We ran ωB97M-V//PBE0-D3(BJ) on gaseous IrCp(CO)(OH2) and found that its spin multiplicity of the lowest-energy spin state is 1.

When gaseous TeO2F⁺ (rearranged, cation of: fluorodioxotellurium) is calculated with ωB97M-V//ωB97X-D3(BJ), the ground-state 2S + 1 value is 1.

We ran ωB97M-V//ωB97X-D3(BJ) on gaseous GeCl2(OtBu)⁺ (cation of: (tert-butoxo)dichlorogermanium) (remark: the ion is at best metastable) and found that its ground-state 2S + 1 value is 1.

When gaseous SiH(CH3)2 is calculated with ωB97M-V//ωB97X-D3(BJ), the 2S + 1 of the lowest-energy spin state is 2.

When gaseous RuO2 (name: ruthenium dioxide) is calculated with ωB97M-V//ωB97X-D3(BJ), the ground-state 2S + 1 value is 1.

We ran ωB97M-V//PBE0-D3(BJ) on gaseous VI and found that its spin multiplicity of the lowest-energy spin state is 5.

When gaseous Ga(OH2)⁻ (in loosely held pieces, anion of: aquagallium) is calculated with ωB97M-V//ωB97X-D3(BJ), the ground-state 2S + 1 value is 3.

When gaseous IrCl3Br (name: bromotrichloroiridium) is calculated with ωB97M-V//ωB97X-D3(BJ) (remark: a ground state's spin is unsure), the ground-state 2S + 1 value is 4.

When gaseous In(allyl)Me⁺ (cation of: (allyl)(methyl)indium) is calculated with ωB97M-V//ωB97X-D3(BJ), the ground-state 2S + 1 value is 1.

We ran ωB97M-V//ωB97X-D3(BJ) on gaseous RuHF3 (name: trifluorohydridoruthenium) (remark: a ground state's spin is unsure) and found that its ground-state 2S + 1 value is 1.

When gaseous ReCl3⁺ (cation of: rhenium trichloride) is calculated with ωB97M-V//ωB97X-D3(BJ), the ground-state 2S + 1 value is 4.

We ran ωB97M-V//PBE0-D3(BJ) on gaseous Fe(Me-amd)3 (Me-amd: N,N'-dimethylacetamidinato) (remark: a ground state's spin is unsure) and found that its spin multiplicity of the lowest-energy spin state is 6.